Computed values

When [RuO$_{4}$](aq) + H$_{2}$O ⇌ [RuO$_{4}$(OH)]⁻(aq) + H⁺(aq) is calculated with r²SCAN-D4/SMD//B3LYP-D4 with 12 explicit outer waters (remark: the same calculation in ωB97M-V/SMD missed its lab check; the method's mean absolute error on like measurements is 2.6 log units; a relaxation didn't converge), the pKa at 25 °C is 11.9.
We ran HSE on a Ga$_{\mathrm{N}}$ center in wurtzite GaN (P6$_{3}$mc) (charge 0, spin 1, about C3v symmetry, nucleus: Ga with 4 Ga at 2.22 to 2.31 Å, part of the defect and with the most spin) (remark: the isotropic part lacks core polarization) and found that its principal ⁶⁹Ga hyperfine value (smallest in size) is -27.7 MHz, its principal ⁶⁹Ga hyperfine value (middle in size) is -27.7 MHz and its principal ⁶⁹Ga hyperfine value (largest in size) is -236 MHz.
We ran r²SCAN+rVV10//rev-vdW-DF2 on the reaction of adsorbed Ti(NH$_{3}$)F$_{4}$ to give adsorbed Ti(NH$_{2}$)(HF)F$_{3}$ on a slab of TiN(100) terminated by N/Ti (remark: this method puts whole depositions too far uphill) and found that its reaction energy (each species adsorbed separately) is 1.38 eV.
When an O atom (bonded to 3 In; 2.65 Å from the defect) at an O vacancy holding one H (charge -1; as H on metal; the missing O was bonded to 3 In; nearest metals In at 1.8 Å, In at 1.9 Å, In at 2.2 Å, In at 3.5 Å and In at 3.5 Å) in amorphous In$_{2}$O$_{3}$ is calculated with LAK on r²SCAN geometries (remark: such values missed their lab check; a learned potential made the glass; it may ionize in a larger cell; metals trap two of the electrons, and in HSE06 such forms are almost never as stable as charge +1), the quadrupole coupling C_Q of ¹⁷O is 3.57 MHz.
When a Zn$_{\mathrm{Si}}$ center in low quartz (SiO$_{2}$) (total magnetization (μB): 1 for q = -1, 0 for q = -2) is calculated with r²SCAN (remark: such energies were too low in their lab check), the vertical emission energy if radiative (electron capture at charge -1) is 2.96 eV, the vertical photoionization energy (electron release from charge -2) is 4.57 eV, the vertical emission energy if radiative (hole capture at charge -2) is 2.03 eV and the vertical photoionization energy (hole release from charge -1) is 3.65 eV.
We ran HSE06 on r²SCAN geometries on an O atom (neighbours Zn at 1.97 Å (which has 4 O), Zn at 2.03 Å (4 O), In at 2.19 Å (5 O), In at 2.39 Å (6 O); H at 2.18 Å; 2.18 Å from the defect) at interstitial H (charge 0; as H on metal; nearest metals Zn at 1.7 Å, Zn at 1.9 Å, In at 2.1 Å, In at 2.7 Å and Zn at 3.1 Å) in amorphous In-Zn-O with In:Zn = 1:3 (remark: a learned potential made the glass; the structure isn't a minimum in HSE06; this form is never the stable one in HSE06) and found that its isotropic ¹⁷O hyperfine coupling is -43.8 MHz, its principal ¹⁷O hyperfine value (smallest in size) is -17.4 MHz, its principal ¹⁷O hyperfine value (middle in size) is -17.5 MHz and its principal ¹⁷O hyperfine value (largest in size) is -96.5 MHz.
When the F$_{\mathrm{i}}$–F$_{\mathrm{i}}$ center in diamond cubic Si (Fd$\bar{3}$m) (lowest formation energy configuration for each q) is calculated with r²SCAN, the lowest principal value of the elastic dipole (positive if it expands the crystal) (charge 0) is 1.1 eV, the middle principal value of the elastic dipole (positive if it expands the crystal) (charge 0) is 1.6 eV and the highest principal value of the elastic dipole (positive if it expands the crystal) (charge 0) is 24.1 eV.
We ran optB88-vdW//rev-vdW-DF2 on TiZn16 (Cmcm) (remark: not checked against measurements) and found that its harmonic free energy of formation at 200 °C is -0.047 eV/atom, its harmonic free energy of formation at 300 °C is -0.045 eV/atom and its harmonic free energy of formation at 400 °C is -0.043 eV/atom.
When the Nb-on-Li substitutional defect at the 180° ferroelectric domain wall parallel to (11$\bar{2}$0) in R3c LiNbO$_{3}$ (Y domain wall, defect in charge state +4 at fractional (0.25, 0.25, 0.25) of the non-polar rhombohedral parent cell, 82 Å² of wall area per defect) is calculated with HSE06 on r²SCAN+rVV10 geometries (remark: not checked against measurements), the barrier for the same area of wall without the defect is 0.219 eV.
We ran PBEsol on HSE06 geometries on a vacancy of Sr next to interstitial H in tetragonal SrTiO3 (I4/mcm) (charge 0, spin 1/2, about C1 symmetry, nucleus: Sr with 12 O at 2.56 to 2.93 Å, 2.93 Å from the atom with the most spin) (remark: this charge is never the stable one; some of the distortion may be the host's own) and found that its quadrupole coupling eQVzz/h of ⁸⁷Sr is 14.3 MHz and its net spin on the atom (in its Voronoi cell) is -0.001 electrons.
When a surface Zr atom (bonded to 6 O, and to O of the adsorbate; 1.8 Å below the adsorbate-free surface's top heavy atom) beside intact adsorbed MoO2Cl2 on surface-hydroxylated m-ZrO$_{2}$($\bar{1}$11) (4.5 OH_br/nm²) (coverage = 0.75/nm2) is calculated with HSE06 ΔSCF on r²SCAN+rVV10 geometries (remark: its lab check passed, but had no case like this; a bond of the surface opens; less sure for a transition metal in a compound), the core-level Zr 3d5/2 binding-energy shift (relative to the substrate's own line) is 0.14 eV.
We ran ωB97M-V//ωB97X-D3(BJ) on the gas-phase dissociation RuCl3(NH2) → RuCl2(NH2) + Cl (remark: not checked against measurements) and found that its bond dissociation energy at 0 K is 2.57 eV.
We ran rev-vdW-DF2 on CH3CHCHC adsorbed on W(110) (remark: this method missed its lab check) and found that its formation energy (against CH4(g) and H2(g)) is 2.22 eV.
We ran HSE06 (relaxed in HSE06) on N occupying the oxygen site in amorphous 1:4:1 In-Ga-Zn oxide (in place of O that was bonded to Zn at 1.96 and 1.98 Å, Ga at 2.02 Å and In at 2.17 Å, Fermi energy at the conduction band edge, with respect to ½N$_{2}$ and ½O$_{2}$) (remark: a learned potential made the glass; not checked against measurements, and a related check on crystals missed; one site in one model) and found that its formation energy (charge 0) is 4.90 eV and its formation energy (charge -1) is 3.51 eV.
When BAs (F-43m) (in shear on (111) along [11-2], other stresses relaxed) is calculated with r²SCAN, the true shear stress (at 1.4% shear strain) is 1.70 GPa, the true shear stress (at 3.5% shear strain) is 4.12 GPa, the true shear stress (at 7% shear strain) is 7.83 GPa, the true shear stress (at 10.5% shear strain) is 11.1 GPa, the true shear stress (at 14% shear strain) is 13.7 GPa and the true shear stress (at 17.5% shear strain) is 15.7 GPa.
We ran r²SCAN on an O atom (bonded to 2 In and 2 Zn; to 2 In and 1 Zn without the defect; 2.74 Å from the defect) at interstitial H (charge -1; as H on metal; nearest metals In at 1.8 Å, In at 2.1 Å, Zn at 2.9 Å, In at 3.4 Å and In at 3.5 Å) in amorphous InGaZnO4 of low density (5.53 g/cm³) (remark: not checked against measurements; a learned potential made the glass; usually not the lowest form at this charge; without the cell's charged background, about 0.2 eV higher per unit of positive charge; with the core hole its sign may differ) and found that its initial-state O 1s binding-energy shift (relative to its element's mean in the defect-free film) is -0.35 eV and its initial-state O 1s binding-energy shift (relative to the same atom without the defect) is -0.28 eV.
When the aqueous cleavage of the Y-O bond of Y(OH)F(H2O)-OY(OH)2(H2O) (a cluster model of Y2O3) by HCl (3 further explicit waters, etchant at 1 mol/L, its parts already together, a path on which the metal first binds the new group) is calculated with PBE0-D3(BJ)/SMD//B3LYP-D4 (remark: this method missed its lab check; the metal has fewer neighbors than in many solids, so may react far more easily than its film; the metal may hold too few waters; ωB97M-V's barriers on metals are below measured ones; forms with a further bridge, which can be much lower, were left out), the Gibbs energy barrier at 25 °C (largest rise from the reactants or any minimum reached first) is 40.0 kJ/mol and the log10 of the Eyring rate per bond in s⁻¹ (25 °C, 1 mol/L of preassociated etchant) is 5.8.
We ran scalar-relativistic r²SCAN on an isolated pair of neutral V and Au atoms (lowest electronic state found, spin-unrestricted) and found that its expectation value of S² (1.3 Å apart) is 6.01, its expectation value of S² (1.4 Å apart) is 6.02, its expectation value of S² (1.5 Å apart) is 6.02, its expectation value of S² (1.6 Å apart) is 6.02, its expectation value of S² (1.8 Å apart) is 6.02 and its expectation value of S² (2 Å apart) is 6.02.
We ran HSE06 + Boltzmann transport with a constant mean free path on orthorhombic La$_{3}$Pd$_{4}$Si$_{4}$ (Immm) (structure optimized with r2SCAN, axes chosen so that c > b > a) (remark: the same calculation in r2SCAN missed its lab check; so anisotropic that a polycrystal's value can lie far from the mean) and found that its apparent carrier density from the size of the mean Hall coefficient at 295 K is 4.78 ×10²² cm⁻³ and its Hall mobility at 295 K per nm of mean free path is 0.769 cm²/(V s).
When the band of the Ge-Cl stretch of Cl bonded to Ge (one mode per cell) at the reacting site after the step Ge-H* + HfCl4 → Ge-Cl* + HfHCl3 on Ge(100)-(2×1), with one H on each dimer atom (1.3 nm² cell) is calculated with GGA-PBEsol (remark: the product may have lower forms), the mean length of the stretching bonds is 2.195 Å.
When an In atom (with a share of the trapped electrons; neighbours O at 2.19, 2.23, 2.27, 2.34 and 2.53 Å; nearest metal In at 2.77 Å; 3.47 Å from the defect) at interstitial H (charge -1; as a hydroxyl; nearest metals In at 2.5 Å, In at 2.6 Å, In at 2.8 Å, In at 2.8 Å and Zn at 3.4 Å) in amorphous In-Ga-Zn-O (In:Ga:Zn = 10:1:1) is calculated with r²SCAN ΔSCF (remark: not checked against measurements; a learned potential made the glass; it may ionize in a larger cell; metals trap two of the electrons, and in HSE06 such forms are almost never as stable as charge +1; without the cell's charged background, about 0.2 eV higher per unit of positive charge), the core-level In 3d binding-energy shift (relative to its element's mean in the defect-free film) is -0.38 eV.
We ran ωB97M-V with measured sublimation enthalpies on the reaction Ru(MeCp)2(g) + 24 H2O(g) → Ru(s) + 12 CO2(g) + 31 H2(g) (remark: this method missed its lab check) and found that its reaction enthalpy at 298 K is 10.09 eV.
We ran HSE on the C interstitial near the SiO$_{2}$/4H-SiC(11$\bar{2}$0) interface (0.9 Å into the 4H-SiC from interface 1, bonded to 1 C + 2 Si at charge +2, bonded to 1 C + 3 Si at charge -2) (remark: one site in one model; the defect moves or rebonds away from this site) and found that its net spin moment (charge state +2) is 0.00 μB, its length of the C atom's shortest bond, to C (charge state +2) is 1.393 Å and its intrinsic atomic orbital (IAO) charge of the C atom (charge state +2) is -0.39 e.
When polar orthorhombic (Pca21) Hf0.5Zr0.5O2 with Y on 6.25% of the cation sites and F on 3.12% of the anion sites (stress-free, one quasi-random Hf15Zr15Y2O62F2 cell, uniform polarization reversal through the tetragonal structure) is calculated with r²SCAN (remark: not checked against measurements), the switching barrier is 59.3 meV per formula unit, the energy of the reversed state relative to the start, with the dopants left in place is 12.2 meV per formula unit and the spontaneous polarization (half the charge switched along c) is 48.3 μC/cm².